We ran SCAN+rVV10 on InAl2Zr6N3 in Cmcm (remark: doubtful: it includes the strain energy of another functional's geometry) and found that its excess enthalpy over a mechanical mixture of P63/mmc Zr2InN and P63/mmc Zr2AlN is 2.958 meV/atom.
We ran PBEsol on the (100) surface of Zn2CdO3 in Cmc21 (10.1 Å film) and found that its EA is 5.46 eV.
We ran PBEsol on a (1 0 0)-oriented surface of SrLaGaO4 (strontium lanthanum gallate) in I4mm (9.6 Å thick) and found that its IP is 4.47 eV.
We ran PBEsol on PtNiCo3Fe3 in C2/m and found that its volumetric mass density is 10.85 g/cm^3, its mean nearest-neighbour (NN) spacing is 2.525 Å, its a is 7.119 Å, its unit-cell parameter b is 7.171 Å, its unit cell dimension c is 5.050 Å and its angle β between the conventional lattice vectors a and c is 134.7 °.
We ran PBEsol on CuCo3 in R-3m and found that its net magnetization is 1.19 μB per atom.
We ran r2SCAN+D3(BJ) on an atomically thin sheet of WNbS2Te2 in Cm (layer number N = 1) and found that its mean nearest-neighbour (NN) spacing is 2.523 Å, its vertical height h between the lowest and highest atoms is 3.952 Å, its a is 3.393 Å and its unit-cell parameter b is 5.897 Å.
We ran PBEsol+SOC on the CeTeCl(1 0 0) surface in P4/nmm (6.6 Å thick) and found that its workfunction is 4.24 eV.
When an atomically thin sheet of SnB2O3F2 in P31m (3L) is calculated with optB86b-vdW (remark: doubtful), the workfunction is 10.29 eV.
We ran BEEF-vdW on an O dopant on a N site (next to 1 Hf and 5 Zr) in Zr2Hf3N5 in I4/mmm (1-in-25 replacement) and found that its N(E) within ~0.4 eV of EF is 0.329 states/eV per atom.
We ran r²SCAN on the GaZn4Ba5(1 1 0) surface in P4/mmm (8.5 Å thick) (remark: doubtful) and found that its N(E) within ~0.2 eV of EF is 0.857 states/eV per atom.
We ran LDA on a P dopant on an As site (next to 6 Os and 3 Zr) in OsZrAs in P31m (1-in-9 replacement) (remark: doubtful: the cell's symmetry or starting geometry may have kept it from a lower structure) and found that its N(E) within ~0.4 eV of EF is 0.498 states/eV per atom.
We ran PET-OMAD-S (machine-learned potential) on AuTiZr2 in P4/mmm and found that its volume is 19.4 Å3/atom.
We ran r²SCAN on Ni substituting for Cu in Ta4CuGa in I422 (1 in 4) and found that its substitution energy E_sub is -0.59 eV.
We ran r2SCAN+D3(BJ) on a neutral missing F atom (site 3 of 3) in Y2CsF7 in Cmmm (40 atoms per supercell) and found that its cell spin magnetic moment is 1 μ_B and its maximum site-projected spin moment is 0.069 μ_B.
We ran r²SCAN on the Cr2WTa(1 1 0) surface in Fm-3m (4.3 Å thick) and found that its mean nearest-neighbour (NN) spacing is 2.468 Å, its film thickness (nucleus to nucleus) is 2.318 Å and its minimum atomic pair distance r_min is 2.443 Å.
When CaSrI4 in P2/m is calculated with HISS+SOC, the computed band gap is 4.76 eV.